{"compound": "aqueous cleavage of the Si-O bond of Si((CH2)3NH2)(OH)2-OSiH3 (a cluster model of a low-k film or a silane's monolayer) by F⁻", "system": "explicit solvation by 3 further H2O, 1 mol dm⁻³ etchant, by an associative mechanism", "method": "PBE0-D3(BJ)/SMD//B3LYP-D4", "remark": "this method missed its lab check", "ΔG_RC relative to isolated reactants (T = 25 °C) [kJ mol⁻¹]": 19.2, "first transition-state free energy referenced to the reactants at infinite separation (silicon–fluorine bond formation, 25 °C) [kJ mol⁻¹]": 67.4, "free energy of the adduct intermediate relative to the isolated reactants at 25 °C [kJ mol⁻¹]": 59.3, "free energy of the second transition state (Si–O bond breaking) relative to the isolated reactants at 25 °C [kJ mol⁻¹]": 79.7, "relative Gibbs energy of the post-reaction complex (25 °C, separated reactants as zero) [kJ mol⁻¹]": 34.1}
{"compound": "Si–C bond scission in Si(NH₂)₃-CH₂SiH₃, a molecular model of SiCN, via acidic hydrolysis with H₃O⁺ in water", "system": "explicit solvation by 3 further H2O, 1 mol dm⁻³ etchant, by an associative mechanism", "method": "PBE0-D3(BJ)/SMD//B3LYP-D4", "remark": "this method missed its lab check", "ΔG_RC relative to isolated reactants (T = 25 °C) [kJ mol⁻¹]": -35.3, "Gibbs energy change at 25 °C on going from the separated reactants to transition state 1 (Si-O formation accompanied by 2 H transfers) [kJ mol⁻¹]": 18.8, "free-energy difference at 25 °C (first intermediate, an adduct, minus separated reactants) [kJ mol⁻¹]": -86.7, "relative free energy ΔG of transition state 2 (Si–O bond making accompanied by 2 H transfers) at 25 °C with the separated reactants taken as zero [kJ mol⁻¹]": -9.0, "G_rel of intermediate 2 (adduct, 25 °C, reference: reactants at infinite separation) [kJ mol⁻¹]": -85.7, "Gibbs energy of the third transition state relative to the separated reactants (Si-C breaks and H transfer, 25 °C) [kJ/mol]": 47.5}
{"compound": "the aqueous oxidation of the Ge-Ge bond of GeH2(GeH3)-GeH3 (a cluster model of germanium) by HOCl", "system": "3 further explicit waters, etchant at 1 mol/L, one-step oxidation", "method": "PBE0-D3(BJ)/SMD//B3LYP-D4", "remark": "this method missed its lab check", "ΔG_RC relative to isolated reactants (T = 25 °C) [kJ mol⁻¹]": 25.8, "Gibbs energy of the transition state relative to the separated reactants (2 Ge-O bonds form, Ge-Ge breaks, O-Cl breaks and H transfer, 25 °C) [kJ/mol]": 119.8, "relative Gibbs energy of the post-reaction complex (25 °C, separated reactants as zero) [kJ mol⁻¹]": -262.1}
{"compound": "the aqueous cleavage of the Ge-H bond of Ge(GeH3)2(OH)-H (a cluster model of germanium) by HF2⁻", "system": "3 further explicit waters, etchant at 1 mol/L, associative path", "method": "ωB97M-V/SMD//B3LYP-D4", "remark": "this method missed its lab check", "ΔG_RC relative to isolated reactants (T = 25 °C) [kJ mol⁻¹]": 23.6, "free energy of the adduct intermediate relative to the isolated reactants at 25 °C [kJ mol⁻¹]": 36.3, "G_rel of the second TS (Ge–H bond rupture with H transfer, 25 °C, zero at the isolated reactants) [kJ mol⁻¹]": 116.2, "relative Gibbs energy of the post-reaction complex (25 °C, separated reactants as zero) [kJ mol⁻¹]": -0.3}
{"compound": "aqueous cleavage of the Si-Cl bond of Si(OSiH3)3-Cl (a cluster model of SiO2 with leftover Cl) by F⁻", "system": "explicit solvation by 3 further H2O, 1 mol dm⁻³ etchant, by an associative mechanism", "method": "r2SCAN-D4/SMD//B3LYP-D4", "remark": "this method missed its lab check", "ΔG_RC relative to isolated reactants (T = 25 °C) [kJ mol⁻¹]": 40.6, "free energy of the adduct intermediate relative to the isolated reactants at 25 °C [kJ mol⁻¹]": -2.2, "free energy of the second transition state (Si–Cl bond breaking) relative to the isolated reactants at 25 °C [kJ mol⁻¹]": 10.0, "relative Gibbs energy of the post-reaction complex (25 °C, separated reactants as zero) [kJ mol⁻¹]": -47.4}
{"compound": "the aqueous cleavage of the Si-N bond of Si(OH)3-NHSiH3 (a cluster model of silicon nitride) by water (helped by H2SO4)", "system": "3 further explicit waters, etchant at 1 mol/L, its parts already together, associative path", "method": "r2SCAN-D4/SMD//B3LYP-D4", "remark": "this method missed its lab check", "ΔG_RC relative to isolated reactants (T = 25 °C) [kJ mol⁻¹]": 13.1, "free energy of the adduct intermediate relative to the isolated reactants at 25 °C [kJ mol⁻¹]": 3.0, "G(TS2) − G(separated reactants) for Si–N bond breaking with H transfer at 25 °C [kJ mol⁻¹]": 19.8, "relative Gibbs energy of the post-reaction complex (25 °C, separated reactants as zero) [kJ mol⁻¹]": -42.5}
{"compound": "aqueous silicon–hydrogen bond oxidation in the SiH(GeH₃)F–H cluster model of SiGe with HO₂⁻ as the oxidizing agent", "system": "1 M etchant, +3 explicit H2O, multi-step oxidation", "method": "ωB97M-V/SMD//B3LYP-D4", "remark": "this method missed its lab check", "ΔG_RC relative to isolated reactants (T = 25 °C) [kJ mol⁻¹]": 21.6, "free energy of the adduct intermediate relative to the isolated reactants at 25 °C [kJ mol⁻¹]": -36.9, "relative Gibbs energy of the post-reaction complex (25 °C, separated reactants as zero) [kJ mol⁻¹]": -459.5}
{"compound": "Ge–Sn oxidation by H₂O₂(aq) in GeSn modeled as the GeH₂(OH)-SnH₃ cluster", "system": "oxidation in a single elementary step, 1 molar etchant, 3 more waters included explicitly", "method": "PBE0-D3(BJ)/SMD//B3LYP-D4", "remark": "this method missed its lab check", "ΔG_RC relative to isolated reactants (T = 25 °C) [kJ mol⁻¹]": 17.1, "Gibbs energy of the transition state relative to the separated reactants (Ge-O forms, Sn-O forms, Ge-Sn breaks, O-O breaks and 2 H transfers, 25 °C) [kJ/mol]": 126.4, "relative Gibbs energy of the post-reaction complex (25 °C, separated reactants as zero) [kJ mol⁻¹]": -334.3}
{"compound": "the aqueous oxidation of the Si-Si bond of Si(SiH3)(SnH3)(OH)-SiH3 (a cluster model of SiGeSn) by peracetic acid", "system": "3 further explicit waters, etchant at 1 mol/L, multistep oxidation", "method": "r2SCAN-D4/SMD//B3LYP-D4", "remark": "this method missed its lab check", "ΔG_RC relative to isolated reactants (T = 25 °C) [kJ mol⁻¹]": 19.2, "Gibbs energy change at 25 °C on going from the separated reactants to transition state 1 (Si-O formation accompanied by 2 H transfers) [kJ mol⁻¹]": 56.8, "free energy of the adduct intermediate relative to the isolated reactants at 25 °C [kJ mol⁻¹]": 48.7, "Gibbs free energy of TS2 (Si–O bond formation, Si–Si and O–O bond cleavage, 2 H transfers) relative to the separated reactants at 25 °C [kJ mol⁻¹]": 40.5, "relative Gibbs energy of the post-reaction complex (25 °C, separated reactants as zero) [kJ mol⁻¹]": -488.5}
{"compound": "aqueous reaction of OH⁻ and N(CH₃)₄⁺ with SiF₃-NHSiH₃ (a model cluster for Si3N4) that breaks the Si–N bond", "system": "3 extra explicit H2O, [preassociated etchant] = 1 M, associative mechanism", "method": "ωB97M-V/SMD//B3LYP-D4", "remark": "this method missed its lab check", "ΔG_RC relative to isolated reactants (T = 25 °C) [kJ mol⁻¹]": 1.6, "Gibbs energy of activation for TS1 measured from the separated reactants (Si-O formation and H transfer, 25 °C) [kJ mol⁻¹]": 17.4, "free-energy difference at 25 °C (first intermediate, an adduct, minus separated reactants) [kJ mol⁻¹]": -80.8, "ΔG of TS2 vs. separated reactants (H transfer, 25 °C) [kJ mol⁻¹]": -17.5, "G_rel of intermediate 2 (adduct, 25 °C, reference: reactants at infinite separation) [kJ mol⁻¹]": -23.8, "Gibbs energy ΔG at 25 °C of the third intermediate (an adduct) referenced to infinitely separated reactants [kJ mol⁻¹]": -39.4}
{"compound": "aqueous cleavage of the Si-Si bond of SiH2(OH)-SiH2CH3 (a cluster model of carbon-doped silicon) by HF", "system": "explicit solvation by 3 further H2O, 1 mol dm⁻³ etchant, by an associative mechanism", "method": "LC-ωPBE-D3(BJ)/SMD//B3LYP-D4", "remark": "this method missed its lab check", "ΔG_RC relative to isolated reactants (T = 25 °C) [kJ mol⁻¹]": 20.4, "free energy of the adduct intermediate relative to the isolated reactants at 25 °C [kJ mol⁻¹]": 60.8, "free energy of the second transition state (Si–Si bond breaking with hydrogen transfer) with respect to the isolated reactants at 25 °C [kJ mol⁻¹]": 116.4, "relative Gibbs energy of the post-reaction complex (25 °C, separated reactants as zero) [kJ mol⁻¹]": -90.1}
{"compound": "aqueous cleavage of the Hf-O bond of Hf(OH)3-OHf(OH)3 (a cluster model of HfO2) by oxalic acid", "system": "with 3 extra explicit water molecules and 1 M etchant, route where the new group first attaches to the metal", "method": "LC-ωPBE-D3(BJ)/SMD//B3LYP-D4", "remark": "this method missed its lab check; includes the metal's uptake of water; the metal may hold too few waters; forms with a further bridge, which can be much lower, were left out", "ΔG_RC relative to isolated reactants (T = 25 °C) [kJ mol⁻¹]": -108.0, "first transition-state free energy referenced to the reactants at infinite separation (hafnium–oxygen bond formation, 25 °C) [kJ mol⁻¹]": -93.9, "ΔG for forming the first intermediate, with the bond unbroken and a new non-water ligand on the metal, from the separate reactants at 25 °C [kJ mol⁻¹]": -134.6, "Gibbs free energy of TS2 (Hf–O bond formation) relative to the separated reactants at 25 °C [kJ mol⁻¹]": -94.5, "ΔG(separated reactants → Int2) at 25 °C, with the bond still intact and a new ligand other than water on the metal [kJ mol⁻¹]": -157.1, "relative Gibbs energy of the post-reaction complex (25 °C, separated reactants as zero) [kJ mol⁻¹]": -133.4}
{"compound": "WO₂(OH)–OWO₂OH + H2O (aqueous W–O cleavage, WO₃ cluster model)", "system": "hydrolysis in pure water, 3 additional explicit water molecules", "method": "PBE0-D3(BJ)/SMD//B3LYP-D4", "remark": "this method missed its lab check; includes the metal's uptake of water; the metal may hold too few waters; forms with a further bridge, which can be much lower, were left out", "ΔG_RC relative to isolated reactants (T = 25 °C) [kJ mol⁻¹]": -32.4, "Gibbs energy of the activated complex for tungsten–oxygen bond rupture minus that of the isolated reactants at 25 °C [kJ mol⁻¹]": 2.1, "relative Gibbs energy of the post-reaction complex (25 °C, separated reactants as zero) [kJ mol⁻¹]": -14.7}
{"compound": "the aqueous oxidation of the Si-Si bond of Si(SiH3)2(OH)-SiH3 (a cluster model of silicon) by Cl2", "system": "3 further explicit waters, etchant at 1 mol/L, one-step oxidation", "method": "PBE0-D3(BJ)/SMD//B3LYP-D4", "remark": "this method missed its lab check", "ΔG_RC relative to isolated reactants (T = 25 °C) [kJ mol⁻¹]": 14.2, "Gibbs energy of the transition state relative to the separated reactants (2 Si-Cl bonds form, Si-Si breaks and Cl-Cl breaks, 25 °C) [kJ/mol]": 49.6, "relative Gibbs energy of the post-reaction complex (25 °C, separated reactants as zero) [kJ mol⁻¹]": -368.8}
{"compound": "breaking of the Si-O bond in a cluster model of SiO₂, Si(OH)F₂-OSiH₃, by aqueous H₂O₂ along a pathway that preserves the latter's O-O bond", "system": "explicit solvation by 3 further H2O, 1 mol dm⁻³ etchant, by an associative mechanism", "method": "LC-ωPBE-D3(BJ)/SMD//B3LYP-D4", "remark": "this method missed its lab check", "ΔG_RC relative to isolated reactants (T = 25 °C) [kJ mol⁻¹]": 27.4, "Gibbs energy of activation for TS1 measured from the separated reactants (Si-O formation and H transfer, 25 °C) [kJ mol⁻¹]": 46.4, "free-energy difference at 25 °C (first intermediate, an adduct, minus separated reactants) [kJ mol⁻¹]": 41.3, "ΔG of TS2 vs. separated reactants (H transfer, 25 °C) [kJ mol⁻¹]": 67.6, "G_rel of intermediate 2 (adduct, 25 °C, reference: reactants at infinite separation) [kJ mol⁻¹]": 68.5, "free energy at 25 °C of the third activated complex (cleavage of the Si-O bond) with the separated reactants taken as zero [kJ mol⁻¹]": 75.1}
{"compound": "the aqueous cleavage of the Si-O bond of Si(CH(CH3)2)(OH)2-OSiH3 (a cluster model of a low-k film or a silane's monolayer) by F⁻", "system": "3 further explicit waters, etchant at 1 mol/L, associative path", "method": "ωB97M-V/SMD//B3LYP-D4", "remark": "this method missed its lab check", "ΔG_RC relative to isolated reactants (T = 25 °C) [kJ mol⁻¹]": 20.8, "first transition-state free energy referenced to the reactants at infinite separation (silicon–fluorine bond formation, 25 °C) [kJ mol⁻¹]": 51.5, "free energy of the adduct intermediate relative to the isolated reactants at 25 °C [kJ mol⁻¹]": 48.4, "free energy of the second transition state (Si–O bond breaking) relative to the isolated reactants at 25 °C [kJ mol⁻¹]": 70.5, "relative Gibbs energy of the post-reaction complex (25 °C, separated reactants as zero) [kJ mol⁻¹]": 37.8}
{"compound": "Si–O bond cleavage in Si(OH)₃-OSi(OH)₃ (a cluster model of SiO₂) by H₂SO₄ in aqueous solution", "system": "3 extra explicit H2O, [preassociated etchant] = 1 M, associative mechanism", "method": "LC-ωPBE-D3(BJ)/SMD//B3LYP-D4", "remark": "this method missed its lab check", "ΔG_RC relative to isolated reactants (T = 25 °C) [kJ mol⁻¹]": 10.8, "Gibbs energy of activation for TS1 measured from the separated reactants (Si-O formation and H transfer, 25 °C) [kJ mol⁻¹]": 60.9, "free-energy difference at 25 °C (first intermediate, an adduct, minus separated reactants) [kJ mol⁻¹]": 54.6, "ΔG of TS2 vs. separated reactants (H transfer, 25 °C) [kJ mol⁻¹]": 62.5, "G_rel of intermediate 2 (adduct, 25 °C, reference: reactants at infinite separation) [kJ mol⁻¹]": 58.1, "relative Gibbs energy of the post-reaction complex (25 °C, separated reactants as zero) [kJ mol⁻¹]": 32.0}
{"compound": "the aqueous cleavage of the Si-Si bond of SiH2(OH)-SiH2PH2 (a cluster model of phosphorus-doped silicon) by HF", "system": "3 further explicit waters, etchant at 1 mol/L, associative path", "method": "DLPNO-CCSD(T)/CBS//B3LYP-D4 plus ωB97M-V/SMD solvation", "remark": "this method missed its lab check", "ΔG_RC relative to isolated reactants (T = 25 °C) [kJ mol⁻¹]": 27.8, "Gibbs energy of activation for TS1 measured from the separated reactants (Si-F formation and H transfer, 25 °C) [kJ mol⁻¹]": 71.3, "free energy of the adduct intermediate relative to the isolated reactants at 25 °C [kJ mol⁻¹]": 62.2, "relative Gibbs energy of TS2 at 25 °C (Si-Si bond cleavage and 2 H transfers, separated reactants = 0) [kJ mol⁻¹]": 90.8, "relative Gibbs energy of the post-reaction complex (25 °C, separated reactants as zero) [kJ mol⁻¹]": -92.8}
{"compound": "the aqueous cleavage of the Si-O bond of Si(OH)2F-OSiH3 (a cluster model of SiO2) by HF with H3PO4", "system": "3 further explicit waters, etchant at 1 mol/L, its parts already together, associative path", "method": "r2SCAN-D4/SMD//B3LYP-D4", "remark": "this method missed its lab check", "ΔG_RC relative to isolated reactants (T = 25 °C) [kJ mol⁻¹]": 11.8, "first transition-state free energy referenced to the reactants at infinite separation (silicon–fluorine bond formation, 25 °C) [kJ mol⁻¹]": 36.2, "free-energy difference at 25 °C (first intermediate, an adduct, minus separated reactants) [kJ mol⁻¹]": 14.0, "ΔG of TS2 vs. separated reactants (H transfer, 25 °C) [kJ mol⁻¹]": 26.9, "G_rel of intermediate 2 (adduct, 25 °C, reference: reactants at infinite separation) [kJ mol⁻¹]": 22.4, "relative Gibbs energy of the post-reaction complex (25 °C, separated reactants as zero) [kJ mol⁻¹]": 16.9}
{"compound": "Si-Si oxidation in SiH(SiH₃)₂-SiH₃ (Si cluster model) by aqueous H₂O₂ + HCl", "system": "concerted oxidation pathway, 3 extra explicit waters, 1 mol L⁻¹ pre-associated etchant", "method": "ωB97M-V/C-PCM//B3LYP-D4", "remark": "this method missed its lab check", "ΔG_RC relative to isolated reactants (T = 25 °C) [kJ mol⁻¹]": 39.1, "Gibbs energy of the transition state relative to the separated reactants (2 Si-O bonds form, Si-Si breaks, O-O breaks and H transfer, 25 °C) [kJ/mol]": 142.0, "relative Gibbs energy of the post-reaction complex (25 °C, separated reactants as zero) [kJ mol⁻¹]": -458.7}
{"compound": "silicon–chlorine bond hydrolysis in SiCl(OH)₂-Cl by liquid water", "system": "in neat water with 3 additional explicit waters, associative route", "method": "PBE0-D3(BJ)/SMD//B3LYP-D4", "remark": "this method missed its lab check", "ΔG_RC relative to isolated reactants (T = 25 °C) [kJ mol⁻¹]": 0.6, "first transition-state free energy referenced to the reactants at infinite separation (silicon–oxygen bond formation, 25 °C) [kJ mol⁻¹]": 40.1, "free energy of the adduct intermediate relative to the isolated reactants at 25 °C [kJ mol⁻¹]": 19.0, "relative Gibbs energy of the post-reaction complex (25 °C, separated reactants as zero) [kJ mol⁻¹]": -32.7}
{"compound": "the aqueous cleavage of the Si-O bond of Si(OH)-O at a corner of the prism Si6O9, on the edge between its two triangles, whose other corners bear H (a cluster model of SiO2) by OH⁻", "system": "3 further explicit waters, etchant at 1 mol/L, associative path", "method": "ωB97M-V/C-PCM//B3LYP-D4", "remark": "this method missed its lab check", "ΔG_RC relative to isolated reactants (T = 25 °C) [kJ mol⁻¹]": -29.7, "Gibbs energy of activation for TS1 measured from the separated reactants (Si-O formation and H transfer, 25 °C) [kJ mol⁻¹]": 34.0, "free energy of the adduct intermediate relative to the isolated reactants at 25 °C [kJ mol⁻¹]": -14.2, "free energy of the second transition state (Si–O bond breaking) relative to the isolated reactants at 25 °C [kJ mol⁻¹]": 19.4, "relative Gibbs energy of the post-reaction complex (25 °C, separated reactants as zero) [kJ mol⁻¹]": -37.7}
{"compound": "Si-Si oxidation by H₂O₂(aq) at SiF₂-Si (edge of H-passivated Si10 cage, Si(100) cluster model)", "system": "1 M etchant, +3 explicit H2O, multi-step oxidation", "method": "ωB97M-V/SMD//B3LYP-D4", "remark": "this method missed its lab check", "ΔG_RC relative to isolated reactants (T = 25 °C) [kJ mol⁻¹]": 28.5, "free energy of the adduct intermediate relative to the isolated reactants at 25 °C [kJ mol⁻¹]": 36.1, "ΔG(TS2) vs. separated reactants (Si–O formation, Si–Si and O–O scission, H transfer, 25 °C) [kJ mol⁻¹]": 57.7, "relative Gibbs energy of the post-reaction complex (25 °C, separated reactants as zero) [kJ mol⁻¹]": -494.6}
{"compound": "aqueous oxidation of the Si-Si bond of SiH3-SiH3 (a cluster model of silicon) by H2O2 with HCl", "system": "concerted oxidation pathway, 3 extra explicit waters, 1 mol L⁻¹ pre-associated etchant", "method": "DLPNO-CCSD(T)/CBS//B3LYP-D4 plus ωB97M-V/SMD solvation", "remark": "this method missed its lab check", "ΔG_RC relative to isolated reactants (T = 25 °C) [kJ mol⁻¹]": 35.0, "Gibbs energy of the transition state relative to the separated reactants (2 Si-O bonds form, Si-Si breaks, O-O breaks and H transfer, 25 °C) [kJ/mol]": 134.0, "relative Gibbs energy of the post-reaction complex (25 °C, separated reactants as zero) [kJ mol⁻¹]": -486.5}